First-principles data

Task: estimate the DFT-r2SCAN result for Sc3AlO6 in Cmc21 (at 300 K).
Answer: frequency below which heat is carried (50%) 93 cm-1 and frequency below which heat is carried (90%) 275 cm-1

Q: What does DFT-HSE06 give for BaGdAuSe3 (barium gadolinium gold selenide) in Cmcm?
A: The electronic permittivity is 7.03, the refractive index is 2.65, the birefringence is 0.164, the reflectance below the gap is 0.205 and the electronic polarisability is 25.5 Å³ per formula unit.

Q: What does DFT-r2SCAN give for Ba2SrWO6 (barium strontium tungsten oxide) in C2/m?
A: The volume is 15.8 Å³/atom.

Q: What does r²SCAN and r²SCAN+rVV10 give for ordered Mg0.5Zn0.5Te in I-42d (remark: signs depend on the cell's orientation)?
A: The ions' part of the Pockels coefficient (r41) is -0.03 pm/V and the ions' part of the Pockels coefficient (r63) is 0.05 pm/V.

Q: What does r²SCAN+rVV10 give for (C8H14N2)Br2 in P-1?
A: The highest phonon frequency is 3225 cm-1, the highest longitudinal phonon frequency at gamma is 3219 cm-1, the mean phonon frequency is 1245 cm-1, the Debye temperature of the mean phonon frequency is 2388 K, the widest phonon gap is 1398 cm-1 and the zero point energy is 231.5 meV/atom.

Q: What does r²SCAN+rVV10 give for AgCuAl2Te4 (silver copper aluminum telluride) in I-42m?
A: The rms displacement at 298 K (Ag, c) is 0.163 Å, the rms displacement at 298 K (Ag, perpendicular to c) is 0.151 Å, the rms displacement at 298 K (Cu, c) is 0.130 Å, the rms displacement at 298 K (Cu, perpendicular to c) is 0.139 Å, the rms displacement at 298 K (Al, c) is 0.114 Å and the rms displacement at 298 K (Al, perpendicular to c) is 0.112 Å.

Task: estimate the r²SCAN + spin-orbit coupling result for holes in HgCd2Te3 (mercury cadmium telluride) in Cc (remark: The undoped crystal's own electrons and holes change the coefficient by 10 μV/K or more up to 10¹⁸ per cm³ at 600 K and up to 10¹⁹ at 900 K, and the second set's often at heavier doping and lower temperature too. Those values, of which some even have their sign reversed, hang on the gap, and on giving electrons and holes the same relaxation time. r2SCAN usually makes a gap too narrow. HSE06 gives these bands a gap of 0.72 eV).
Answer: Seebeck coefficient at 600 K (doping 1e+18 per cm³) 372 μV/K, Seebeck coefficient at 600 K (doping 1e+19 per cm³) 351 μV/K, Seebeck coefficient at 600 K (doping 1e+20 per cm³) 170 μV/K and Seebeck coefficient at 600 K (doping 1e+21 per cm³) 54 μV/K

Task: estimate the DFT-HSE06 result for chalcopyrite lithium aluminum ditelluride.
Answer: electronic permittivity 5.55, refractive index 2.36, birefringence 0.050, reflectance below the gap 0.163 and electronic polarisability 17.1 Å³ per formula unit